According to GGA-PBEsol, CsHgSiTe3 (C2/m) has a magnetization M of 0.00 Bohr magnetons per atom.
According to r²SCAN, NaMgBO3 (C2/c) has a magnetization M of 0.00 Bohr magnetons per atom.